Relaxed structures from a DFT study of O on As's site at the As core of the 90° Shockley partial in AlAs (F-43m)

They can include metastable forms and reference structures, such as a clean host or a free molecule. Learned potentials proposed many of the starting structures, and made any amorphous part.

The host after the guest has left (288 Al and 288 As atoms), relaxed in r2SCAN:
576
Lattice="19.6482 -19.728 0.0167 22.0094 19.728 -0.0284 0 0 16.0645" pbc="T T T"
As 20.45 -16.872 0.025
Al 22.741 -16.045 0.031
As 22.634 -13.587 0.022
Al 18.025 -12.742 0.015
Al 24.916 -12.729 0.013
As 17.976 -10.277 0.015
As 24.877 -10.29 0.013
Al 20.293 -9.475 0.018
As 27.174 -7.064 0.003
As 20.308 -7.014 0.022
Al 15.713 -6.16 0.012
Al 22.625 -6.214 0.026
Al 8.613 -6.132 0.013
As 22.718 -3.757 0.045
As 8.538 -3.658 0.027
As 15.847 -3.693 0.015
Al 3.804 -2.888 0.018
Al 18.214 -2.873 0.029
As 31.531 -0.452 0.014
As 18.606 -0.424 0.039
As 38.235 -0.414 -0.008
Al 1.126 0.401 0.043
Al 14.455 0.665 0.008
As 7.64 2.876 0.006
As 21.239 2.869 0.031
Al 16.688 3.776 0.001
As 23.67 6.131 0.013
As 16.732 6.215 -0.011
Al 26.017 6.928 0.003
Al 19.048 7.015 -0.003
As 12.146 9.443 -0.015
As 26.017 9.407 -0.011
As 19.045 9.467 -0.016
Al 14.443 10.264 -0.016
Al 21.36 10.276 -0.014
Al 28.338 10.257 -0.019
As 14.395 12.706 -0.018
As 28.303 12.734 -0.018
Al 23.618 13.547 -0.02
As 23.502 16.007 -0.021
Al 25.047 -3.009 0.078
As 3.471 -0.437 0.102
Al 8.028 0.426 0.078
Al 20.967 0.416 0.082
Al 23.605 3.662 0.06
As 25.583 -0.605 0.311
As 27.907 -0.634 1.44
As 12.232 -3.615 1.908
Al 28.258 -3.056 1.876
Al 11.033 0.641 1.871
As 16.994 -16.847 2.023
Al 19.299 -16.037 2.033
As 19.178 -13.578 2.027
As 26.071 -13.535 2.01
Al 21.481 -12.771 2.031
Al 14.55 -12.71 2.021
As 21.426 -10.318 2.027
As 28.332 -10.274 2.006
As 14.503 -10.237 2.017
Al 23.727 -9.513 2.03
Al 30.64 -9.485 2.006
Al 9.829 -9.418 2.021
Al 16.83 -9.438 2.027
As 23.718 -7.075 2.033
As 30.61 -7.05 2.002
As 16.851 -6.968 2.035
As 9.825 -6.921 2.023
Al 26.029 -6.334 2.034
Al 19.187 -6.168 2.035
Al 32.889 -6.195 1.994
Al 12.175 -6.106 1.972
As 5.031 -3.687 2.033
As 19.312 -3.703 2.049
As 32.809 -3.746 1.986
Al 14.65 -2.875 1.988
Al 35.065 -2.867 1.993
As 15.103 -0.418 2.041
As 34.828 -0.405 2.006
Al 17.484 0.437 2.023
Al 32.504 0.44 2.006
Al 39.328 0.424 2.008
As 24.797 2.795 2.04
As 4.243 2.854 2.022
As 17.755 2.888 2.011
As 32.05 2.882 1.971
As 10.928 3.027 1.989
Al 27.23 3.51 1.972
Al 20.092 3.712 2.023
Al 34.364 3.728 1.985
Al 6.492 3.753 1.997
Al 13.245 3.792 2.044
As 27.207 6.027 1.975
As 13.289 6.22 2.002
As 20.177 6.171 2.007
As 34.243 6.194 1.987
Al 29.529 6.934 1.981
Al 8.708 7.023 1.977
Al 15.598 7.013 2.007
Al 22.507 6.981 2.005
As 22.52 9.446 1.994
As 29.52 9.426 1.986
As 15.592 9.455 1.992
Al 17.891 10.283 1.993
Al 24.848 10.257 1.99
As 17.832 12.736 1.982
As 24.805 12.729 1.99
Al 20.132 13.555 1.985
Al 27.126 13.569 1.995
As 20.006 16.011 1.98
Al 22.302 16.834 1.986
As 22.006 19.291 2.006
As 26.031 -3.924 2.074
Al 21.657 -2.879 2.066
Al 7.354 -2.811 2.068
As 22.049 -0.434 2.106
Al 4.665 0.413 2.08
As 7.082 -0.349 2.199
Al 24.444 0.342 2.257
As 31.118 -0.445 3.766
As 29.373 -3.788 3.942
Al 31.609 -2.866 3.929
As 11.804 -0.458 3.874
Al 28.472 0.231 3.929
As 20.453 -16.872 4.043
As 15.711 -13.55 4.031
As 22.634 -13.592 4.04
Al 24.926 -12.762 4.04
Al 18.026 -12.744 4.037
As 10.999 -10.262 4.026
As 17.98 -10.28 4.033
As 24.879 -10.316 4.036
Al 20.296 -9.472 4.036
Al 27.183 -9.516 4.03
Al 13.323 -9.409 4.021
As 27.163 -7.088 4.045
As 20.32 -7.009 4.038
As 13.328 -6.918 4.012
Al 22.636 -6.191 4.042
Al 29.438 -6.236 3.984
Al 8.664 -6.052 4.04
Al 15.68 -6.13 4.034
As 36.212 -3.712 3.996
As 15.769 -3.649 4.043
Al 3.778 -2.894 4.033
Al 11.146 -2.856 3.982
Al 18.154 -2.865 4.041
As 3.459 -0.438 4.038
As 38.233 -0.414 4.024
Al 1.119 0.4 4.033
Al 35.903 0.435 4.022
As 28.413 2.724 3.997
As 14.345 2.894 4.014
As 21.227 2.867 4.021
As 35.53 2.891 4.004
As 7.562 3.008 4.037
Al 30.779 3.613 3.974
Al 16.655 3.724 4.03
Al 23.596 3.675 4.01
Al 37.842 3.713 4.01
As 23.67 6.142 4.002
As 30.706 6.101 3.985
As 16.724 6.175 4.014
As 9.856 6.264 3.988
Al 26.023 6.925 3.968
Al 12.16 7.033 4.013
Al 19.036 6.998 4.015
Al 33.032 6.978 3.994
As 26.032 9.413 3.984
As 12.147 9.461 3.995
As 19.039 9.454 4.002
Al 14.445 10.274 3.995
Al 21.353 10.268 4.001
Al 28.355 10.28 3.992
As 14.396 12.714 3.974
As 21.295 12.727 3.995
As 28.346 12.773 3.998
Al 23.608 13.54 3.995
Al 16.679 13.563 3.989
As 23.483 16 3.997
Al 18.844 16.853 3.992
Al 22.747 -16.046 4.051
As 22.759 -3.733 4.059
As 8.682 -3.528 4.058
Al 25.079 -2.889 4.075
As 18.487 -0.41 4.074
Al 20.856 0.419 4.061
Al 14.076 0.457 4.093
Al 9.83 3.844 4.055
As 25.709 -0.502 4.19
Al 8.036 0.616 4.324
Al 10.337 0.62 5.506
Al 32.336 0.386 5.741
As 32.777 -3.77 5.912
As 19.177 -13.581 6.048
Al 21.481 -12.767 6.05
Al 14.522 -12.736 6.034
As 14.488 -10.261 6.026
As 21.431 -10.309 6.045
As 28.33 -10.29 6.038
Al 16.817 -9.453 6.035
Al 23.733 -9.491 6.041
Al 30.631 -9.483 6.009
Al 9.824 -9.43 6.034
As 16.844 -6.984 6.029
As 30.592 -7.049 5.986
As 9.826 -6.932 6.044
Al 19.176 -6.176 6.039
Al 32.876 -6.21 5.98
Al 12.171 -6.095 6.042
As 4.992 -3.729 6.032
As 19.296 -3.713 6.037
Al 21.633 -2.882 6.045
Al 35.026 -2.873 5.981
As 21.997 -0.436 6.033
As 34.696 -0.419 5.965
Al 24.356 0.369 6.02
Al 39.319 0.412 6.048
As 24.719 2.826 6.018
As 31.976 2.831 5.987
As 10.994 2.947 5.983
As 17.765 2.875 6.034
Al 27.108 3.595 5.958
Al 20.094 3.7 6.028
Al 34.308 3.685 6.01
Al 13.274 3.763 6.03
As 27.168 6.083 5.977
As 13.3 6.202 6.006
As 20.182 6.161 6.019
As 34.209 6.157 6.006
Al 29.507 6.927 5.986
Al 8.707 7.009 6.015
Al 15.6 7.018 6.022
Al 22.509 6.97 6.011
As 22.518 9.433 6.005
As 29.513 9.42 6
As 15.592 9.464 6.005
Al 24.844 10.237 5.992
Al 17.893 10.286 6.01
As 17.83 12.739 6
As 24.791 12.705 5.997
Al 27.107 13.54 6.002
Al 20.131 13.558 6.004
As 20.006 16.015 6.003
Al 22.302 16.838 6.011
As 22.028 19.299 6.033
As 16.99 -16.856 6.052
Al 19.295 -16.042 6.054
As 26.064 -13.543 6.063
As 23.734 -7.043 6.051
Al 26.04 -6.257 6.05
As 26.084 -3.818 6.078
As 12.232 -3.6 6.063
Al 28.383 -3.073 6.061
Al 7.298 -2.839 6.055
Al 14.639 -2.808 6.08
As 6.757 -0.432 6.141
Al 4.475 0.392 6.092
Al 17.367 0.432 6.1
As 4.22 2.851 6.052
Al 6.477 3.742 6.071
As 14.982 -0.355 6.198
As 28.839 -0.67 6.307
As 31.104 -0.629 7.569
As 10.209 -0.418 7.763
Al 31.647 -3.024 7.927
As 15.684 -13.574 8.046
As 10.982 -10.292 8.044
As 17.966 -10.289 8.047
Al 13.313 -9.453 8.037
Al 27.168 -9.512 8.043
As 13.351 -6.972 8.024
Al 29.462 -6.36 8.034
Al 15.696 -6.165 8.042
As 29.44 -3.959 8.04
As 15.83 -3.7 8.038
As 36.178 -3.706 7.999
Al 10.818 -2.808 7.971
As 18.588 -0.432 8.034
As 38.13 -0.419 8.023
Al 20.916 0.418 8.045
As 28.214 2.801 8.001
As 35.483 2.832 8.012
As 7.639 2.864 8.04
As 21.225 2.867 8.041
As 14.433 3.02 8.034
Al 30.644 3.556 7.979
Al 23.573 3.676 8.029
Al 37.8 3.685 8.027
Al 9.883 3.774 7.995
Al 16.717 3.785 8.045
As 23.659 6.139 8.023
As 30.658 6.06 7.994
As 9.862 6.209 8.005
As 16.763 6.226 8.03
Al 25.998 6.937 7.991
Al 32.992 6.936 8.013
Al 12.16 7.012 8.008
Al 19.069 7.019 8.032
As 12.144 9.444 7.992
As 26.006 9.409 8.004
As 19.057 9.47 8.018
Al 28.331 10.241 8.01
Al 14.435 10.28 8.006
Al 21.37 10.271 8.018
As 14.376 12.727 7.985
As 21.305 12.729 8.011
As 28.29 12.714 8.015
Al 23.618 13.537 8.011
Al 16.661 13.572 7.997
As 23.497 15.997 8.014
Al 18.811 16.857 7.997
As 20.448 -16.878 8.064
Al 22.733 -16.048 8.071
As 22.628 -13.592 8.06
Al 18.004 -12.756 8.053
Al 24.909 -12.736 8.057
As 24.865 -10.298 8.053
Al 20.284 -9.475 8.052
As 27.15 -7.086 8.053
As 20.303 -7.012 8.052
Al 8.594 -6.152 8.052
Al 22.618 -6.19 8.056
As 8.505 -3.691 8.066
As 22.715 -3.73 8.063
Al 3.795 -2.894 8.055
Al 18.189 -2.875 8.052
Al 25.031 -2.91 8.071
As 25.295 -0.454 8.096
As 3.461 -0.444 8.141
Al 1.125 0.394 8.087
Al 7.916 0.392 8.121
Al 27.589 0.395 8.065
Al 35.718 0.352 8.082
Al 13.986 0.627 8.3
Al 11.667 0.616 9.431
As 12.252 -3.583 9.914
Al 31.015 0.296 9.944
As 16.992 -16.863 10.049
As 26.07 -13.551 10.045
As 14.467 -10.298 10.049
As 28.33 -10.293 10.041
Al 30.649 -9.537 10.031
As 30.629 -7.123 10.022
Al 32.878 -6.197 10.011
Al 12.178 -6.078 9.996
As 32.804 -3.745 9.979
Al 28.412 -2.977 10.009
Al 14.692 -2.823 10.027
Al 35.053 -2.811 10.009
As 28.656 -0.519 9.982
As 34.464 -0.443 10.022
Al 39.293 0.4 10.019
As 31.785 2.687 9.987
As 10.991 2.938 9.983
Al 34.215 3.543 10.005
Al 6.491 3.734 10.021
Al 27.076 3.675 10.014
Al 13.249 3.824 10.001
As 27.152 6.139 10.019
As 34.151 6.056 10.015
As 20.199 6.163 10.045
As 13.308 6.251 10.029
Al 29.508 6.926 10.014
Al 8.709 7.007 10.005
Al 15.61 7.035 10.03
Al 22.524 6.969 10.046
As 22.526 9.435 10.031
As 29.518 9.42 10.018
As 15.593 9.479 10.017
Al 24.849 10.249 10.022
Al 17.895 10.293 10.021
As 17.825 12.744 10.006
As 24.802 12.719 10.023
Al 20.127 13.556 10.013
Al 27.12 13.56 10.027
As 19.994 16.01 10.002
Al 22.291 16.83 10.015
As 21.989 19.287 10.039
Al 19.294 -16.039 10.065
As 19.176 -13.578 10.058
Al 14.475 -12.788 10.05
Al 21.48 -12.761 10.063
As 21.434 -10.301 10.059
Al 16.8 -9.473 10.055
Al 23.735 -9.476 10.062
Al 9.826 -9.423 10.052
As 16.835 -6.999 10.058
As 23.744 -7.022 10.062
As 9.833 -6.924 10.053
Al 19.168 -6.182 10.062
Al 26.052 -6.224 10.055
As 26.113 -3.771 10.067
As 5.021 -3.701 10.067
As 19.294 -3.715 10.071
Al 21.631 -2.881 10.077
Al 7.34 -2.82 10.106
As 15.316 -0.429 10.076
As 21.961 -0.428 10.095
Al 4.646 0.401 10.127
Al 17.595 0.42 10.082
Al 24.281 0.423 10.119
As 4.238 2.845 10.055
As 17.806 2.88 10.051
As 24.704 2.86 10.064
Al 20.124 3.702 10.068
As 7.028 -0.371 10.258
As 11.829 -0.395 11.746
Al 27.673 0.408 11.936
Al 35.802 0.36 11.906
Al 27.173 -9.512 12.05
Al 13.311 -9.419 12.046
As 13.326 -6.921 12.034
Al 29.469 -6.364 12.015
As 29.463 -3.959 11.969
As 36.199 -3.714 12.01
Al 31.692 -3.057 12.044
Al 11.188 -2.773 11.977
As 38.183 -0.42 12.024
Al 14.119 0.425 11.999
As 28.246 2.817 12.013
As 35.498 2.835 11.997
As 14.355 2.886 11.991
Al 30.672 3.568 12.007
Al 16.657 3.72 12.036
Al 37.81 3.687 12.013
Al 9.861 3.804 11.988
As 30.671 6.069 12.026
As 9.866 6.234 12.003
As 16.732 6.176 12.036
Al 33.005 6.943 12.02
Al 12.162 7.028 12.03
Al 19.044 6.996 12.045
Al 26.016 6.963 12.049
As 12.152 9.45 12.035
As 26.032 9.441 12.036
As 19.041 9.454 12.032
Al 14.442 10.285 12.022
Al 21.356 10.263 12.035
Al 28.361 10.29 12.025
As 14.386 12.728 12.008
As 21.293 12.724 12.024
As 28.356 12.783 12.028
Al 23.607 13.535 12.027
Al 16.673 13.567 12.015
As 23.481 15.996 12.026
Al 18.83 16.854 12.01
As 20.459 -16.875 12.07
Al 22.75 -16.048 12.079
As 15.693 -13.573 12.051
As 22.635 -13.592 12.07
Al 18.01 -12.754 12.061
Al 24.925 -12.762 12.063
As 10.99 -10.286 12.053
As 17.974 -10.289 12.061
As 24.874 -10.315 12.062
Al 20.29 -9.472 12.066
As 27.154 -7.079 12.057
As 20.316 -7.009 12.067
Al 22.63 -6.182 12.071
Al 15.685 -6.15 12.062
Al 8.675 -6.033 12.061
As 15.798 -3.678 12.067
As 22.743 -3.721 12.08
As 8.713 -3.511 12.077
Al 3.777 -2.897 12.063
Al 18.182 -2.868 12.082
Al 25.063 -2.906 12.079
As 25.386 -0.45 12.13
As 3.467 -0.441 12.099
As 18.645 -0.428 12.127
Al 1.123 0.396 12.063
As 21.254 2.868 12.094
As 7.583 2.986 12.052
Al 23.607 3.674 12.107
As 23.679 6.143 12.067
Al 20.992 0.413 12.167
As 31.257 -0.637 12.299
Al 8.059 0.591 12.335
Al 10.404 0.659 13.407
As 29.065 -0.671 13.576
As 30.619 -7.083 14.042
Al 28.464 -3.054 13.965
Al 35.073 -2.888 14.03
As 34.85 -0.426 14.016
Al 39.321 0.415 14.03
As 32.015 2.847 13.989
As 10.982 2.974 13.984
Al 34.341 3.7 14.003
Al 13.253 3.771 13.96
As 13.3 6.206 14.033
As 34.227 6.171 14.027
Al 8.713 7.002 14.018
Al 15.598 7.023 14.032
Al 29.528 6.952 14.035
As 22.519 9.435 14.047
As 29.524 9.441 14.034
As 15.589 9.468 14.033
Al 24.845 10.247 14.045
Al 17.891 10.288 14.037
As 17.828 12.741 14.027
As 24.795 12.714 14.036
Al 27.114 13.549 14.031
Al 20.13 13.559 14.031
As 20.004 16.016 14.024
Al 22.302 16.838 14.036
As 16.99 -16.853 14.056
Al 19.298 -16.039 14.073
As 19.18 -13.576 14.071
As 26.07 -13.546 14.085
Al 21.485 -12.76 14.075
Al 14.536 -12.725 14.056
As 21.439 -10.3 14.073
As 28.334 -10.294 14.053
As 14.496 -10.249 14.051
Al 23.742 -9.476 14.067
Al 30.642 -9.508 14.055
Al 9.834 -9.413 14.058
Al 16.826 -9.449 14.066
As 16.855 -6.981 14.063
As 23.754 -7.021 14.074
As 9.835 -6.915 14.067
Al 19.188 -6.172 14.076
Al 26.063 -6.218 14.066
Al 32.9 -6.233 14.053
Al 12.179 -6.079 14.06
As 26.132 -3.759 14.085
As 32.83 -3.796 14.06
As 5.007 -3.719 14.061
As 19.325 -3.706 14.081
As 12.24 -3.579 14.074
Al 14.662 -2.874 14.096
Al 21.671 -2.876 14.1
Al 7.323 -2.844 14.069
As 15.121 -0.423 14.066
Al 4.523 0.397 14.14
Al 17.505 0.432 14.096
Al 32.553 0.42 14.079
As 24.797 2.848 14.133
As 4.235 2.852 14.079
As 17.761 2.885 14.064
Al 27.186 3.636 14.066
Al 6.494 3.741 14.074
Al 20.101 3.705 14.085
As 27.189 6.115 14.057
As 20.183 6.165 14.06
Al 22.513 6.97 14.068
As 22.026 19.299 14.052
As 6.831 -0.431 14.202
As 22.149 -0.436 14.189
Al 24.542 0.4 14.236
As 10.497 -0.35 15.816
Al 29.261 0.405 15.777
As 13.363 -6.943 16.05
Al 29.481 -6.294 16.044
As 29.475 -3.868 16.014
As 36.211 -3.713 16.05
Al 31.696 -2.921 16.045
Al 10.869 -2.815 16.021
Al 35.906 0.437 16.043
As 28.524 2.789 15.99
As 35.528 2.892 16.029
As 14.333 3.04 16.046
Al 30.849 3.685 16.018
Al 37.842 3.715 16.04
Al 9.863 3.803 15.983
As 9.859 6.228 16.033
As 30.743 6.154 16.035
Al 12.16 7.009 16.042
Al 33.061 7.011 16.04
As 21.303 12.735 16.041
Al 16.678 13.56 16.038
Al 18.842 16.853 16.035
As 15.71 -13.546 16.071
As 11.011 -10.235 16.071
Al 27.183 -9.498 16.058
Al 13.342 -9.419 16.063
